DFT results

SrAg$_{3}$As$_{2}$ [C2/m, No. 12]
functional: r2SCAN+rVV10
remark: metallic, and in good metals electrons carry most of the heat
Debye velocity v$_{D}$: 2.09 km/s
maximum sound velocity over all directions: 4.26 km/s
min. single-crystal sound speed (all directions): 1.56 km/s
Z$_{ac}$ (polycrystalline): 27.7 MRayl
κ$_{min}$ (Cahill, 300 K): 0.52 W/m·K

Zr$_{5}$Pb$_{3}$As [P6$_{3}$/mcm, No. 193]
functional: r²SCAN
total magnetic moment per atom: 0.00 μB/atom